DFT results

MACE-MPA-0+D3(BJ) (machine-learned potential) predicts that ZnCd2MgO4 [P3m1] has an enthalpy of formation of -1.6 eV per atom.
PET-OMat-S+D3(BJ) (machine-learned potential) predicts that Si6GeSn5 [P3m1] has an enthalpy of formation of 0.1 eV per atom.
SevenNet-0 (machine-learned potential) gives CuPt-ordered GaAlAs2 [R3m] an enthalpy of formation of -0.4 eV per atom.
DFT-PBEsol gives CaH2GeO4 [I-42d] an enthalpy of formation of -2.0 eV per atom.
r²SCAN+rVV10 predicts that AgCo9 [Amm2] (remark: doubtful: it includes the strain energy of another functional's geometry) has an enthalpy of formation of 0.1 eV per atom.
DFT-PBEsol gives Bi3Y5 [P63/mcm] an enthalpy of formation of -0.8 eV per atom.
DFT-PBE gives ordered Si0.5Sn0.5O2 [Cmmm] an enthalpy of formation of -1.9 eV per atom.
DFT (LDA) predicts that NaInO [P4/mmm] has an enthalpy of formation of -1.2 eV per atom.
DFT-PBEsol gives CuAg2TeS3I [Cm] an enthalpy of formation of -0.1 eV per atom.
DFT (LDA) predicts that In3GaAs2Bi2 [P-4m2] (remark: doubtful: it includes the strain energy of another functional's geometry) has an enthalpy of formation of 0.0 eV per atom.
DFT-r2SCAN predicts that Zr3TiN2 [Pm] (remark: doubtful: it includes the strain energy of another functional's geometry) has an enthalpy of formation of -1.4 eV per atom.
rev-vdW-DF2 gives ordered WS1.5Se0.5 [P3m1] an enthalpy of formation of -0.6 eV per atom.
WC predicts that collapsed tetragonal LaFe2As2 [I4/mmm] has an enthalpy of formation of -0.7 eV per atom.
DFT (LDA) predicts that NiCoP2 [P4/mmm] has an enthalpy of formation of -0.2 eV per atom.
TPSS predicts that PbHfCa2O6 [P4/mmm] has an enthalpy of formation of -2.4 eV per atom.
rSCAN gives Zn2HgSeTe2 [P3m1] (remark: doubtful: it includes the strain energy of another functional's geometry) an enthalpy of formation of -0.5 eV per atom.
PBE+D3(BJ) gives VW3S7Se [P3m1] an enthalpy of formation of -0.9 eV per atom.
PW91 predicts that PdLuGe [P63mc] has an enthalpy of formation of -0.9 eV per atom.
PBE+D3(BJ) gives InGaSe2 [R3m] an enthalpy of formation of -0.5 eV per atom.
DFT-PBEsol gives CuCo [P-6m2] an enthalpy of formation of 0.2 eV per atom.
SCAN gives CdNa2GeO4 [Pmm2] (remark: doubtful: it includes the strain energy of another functional's geometry) an enthalpy of formation of -1.6 eV per atom.
DFT-PBEsol predicts that TiCaK2O4 [Pmm2] has an enthalpy of formation of -2.3 eV per atom.
PW91 predicts that InLaSrO4 [I4mm] (remark: doubtful: it includes the strain energy of another functional's geometry) has an enthalpy of formation of -2.5 eV per atom.
DFT (LDA) gives Ga4P2AsSb [Pmm2] (remark: doubtful: it includes the strain energy of another functional's geometry) an enthalpy of formation of -0.3 eV per atom.